DFT results

Sc6CrIr5 in Immm, at 3 GPa
functional: DFT (r2SCAN)
cell parameter a: 4.537 Å
unit-cell parameter b: 6.455 Å
c: 13.64 Å
ρ_calc: 10.66 g cm⁻³
⟨dNN⟩: 2.769 Å
shortest Ir–neighbor distance in the first coordination shell: 2.758 Å

orthorhombic HMnOBr in Cmc21, no. 36
functional: DFT (PBEsol)
maximum spin magnetic moment on a single atom: 4.408 Bohr magnetons